Task: estimate the r²SCAN+U result for tetragonal Cu2HfO4 (#88) (remark: the magnetic order is undecided).
Answer: largest atomic magnetic moment 0.64 μ_B, saturation magnetic polarisation J_s 0.00 T and min(E_non-FM) − E_FM 0.0 meV per magnetic atom

Q: What does r²SCAN give for tetragonal Fe5B2As (#140) (remark: the magnetic order is undecided)?
A: The largest atomic magnetic moment is 2.66 μ_B, the saturation magnetic polarisation J_s is 0.00 T, the modulus of the electron spin polarization P(E_F) is 0.00 % and the min(E_non-FM) − E_FM is -1 meV per magnetic atom.